Computed values

Q: What does HSE06 give for 3C-SiC in F-43m (wavelength: 589)?
A: The real part of the complex refractive index at 589 nm from HSE06 bands is 2.50 and the birefringence Δn (λ = 589 nm, HSE06 bands) is 0.000.

Task: estimate the r2SCAN result for monoclinic yttrium oxyhydroxide.
Answer: incompressibility 116 GPa

Task: estimate the HSE06 result for MgTiN₂ (magnesium titanium nitride) in R3̄m.
Answer: calculated E_g (direct) 2.59 eV, calculated density 4.30 g/cc and E_hull (compound itself excluded from the hull) -122 meV/atom

Q: What does r2SCAN give for intermetallic CsTa₃₅Nb₂₀Bi₁₀ in P4/m?
A: The calculated density is 11.64 g/cc, the E_hull (compound itself excluded from the hull) is 31 meV/atom, the cohesive energy E_c is 6.55 eV/atom and the DOS at the Fermi level is 1.07 per eV per atom.

Task: estimate the r2SCAN+U result for NiMgP₂O₇ in C2.
Answer: heat of formation -2.5 eV/atom

Task: estimate the r2SCAN+U result for Mg4V2O9 in Ibam.
Answer: G 25 GPa and elastic modulus (E) 62 GPa

Q: What does revTPSS give for Ti6N7 in Cm?
A: The heat of formation is -1.7 eV/atom.

Task: estimate the HSE06 without spin-orbit coupling, averaged at 300 K, over all directions result for Be3WN4 in P-43m (carriers: holes).
Answer: average effective mass of holes in HSE06 neglecting spin–orbit interaction 0.90 m_e